LaSc2S4(131) surface (space group Cmcm) by DFT-r2SCAN → surface energy γ 0.73 J/m2
AcPt2As2(302) surface (space group Pnma) by DFT-r2SCAN (remark: perhaps lowered by a distortion) → surface energy γ 0.89 J/m2
Au2TiAl(331) surface (space group Fm-3m) by DFT-r2SCAN → surface energy γ 1.30 J/m2
RuInSi2P5 (space group P1), (001) surface by DFT-r2SCAN (remark: may be polar) → surface energy γ 1.14 J/m2
La3SnSb4S12(10-1) surface (space group P1) by r2SCAN+rVV10 (remark: may be polar) → surface energy γ 0.44 J/m2
In2Ta4O11(11-20) surface (space group R-3c) by DFT-r2SCAN → surface energy γ 0.79 J/m2
Sb(BF4)F4(021) surface (space group Cmcm) by r2SCAN+rVV10 → surface energy γ 0.13 J/m2
Ca4V2O9(110) surface (space group P-1) by r2SCAN+U → surface energy γ 0.56 J/m2